At the r2SCAN level, the neutral point defect V_S in a sheet of HfZrS2Te2 (pure-element reservoirs, 36-atom supercell) shows an energy of formation of 3.33 eV.
According to PBEsol, a (11-20)-oriented Sn2Ge3Se2Te3 surface in #160 (6.3 Å slab) has a surface energy of 0.41 J/m2.
At the r2SCAN level, the point defect Mn_Ge (site 3 of 3) in triclinic CaGe2O5 (on 1 of 8 sublattice sites) shows a net spin magnetization integrated over the cell of 3 Bohr magnetons and a maximum local spin moment of 2.423 Bohr magnetons.
At the rVV10 level, the point defect Re_Bi in skippenite (Bi2Se2Te) in #166 (on 1 of 14 sublattice sites) shows a calculated energy separation between the highest filled and lowest empty states of 0.000 eV.
At the LDA level, the neutral point defect V_Y (next to 3 As, 1 Ge and 2 S) in Y8GeAs4S3 in #166 (pure-element reservoirs, 32-atom supercell) (remark: doubtful: it includes the strain energy of another functional's geometry) shows an energy of formation of 4.82 eV.
At the LDA level, the (10-11) surface of RuIr4 in R-3m (4.7 Å film) shows a density of states within about 0.2 eV of the Fermi energy of 1.461 states/eV per atom.
At the PBEsol level, BaAuAs in #63 shows a cell volume per atom of 26.8 Å³ per atom.
According to HSEsol, the (11-20) surface of Ge4S2SeTe in R3m (3.9 Å film) (remark: doubtful: it includes the strain energy of another functional's geometry) has a surface energy of 0.21 J/m2.